DFT results

Task: estimate the r2SCAN+rVV10 result for a top Si atom (originally bonded to 4 O) carrying 1 hfac (the surface has 1 H on its O atoms) on amorphous SiO2 presenting 1.4 free OH per nm² (periodic surface cell, 1.45 nm² in area) (remark: a state may be metastable; another Si also takes a fifth neighbour, which the equation doesn't show; one patch of a glass that a learned potential made; the site is in a strained three-membered ring; the surface is metastable, as it has a lower form).
Answer: outward displacement of the Si atom -0.38 Å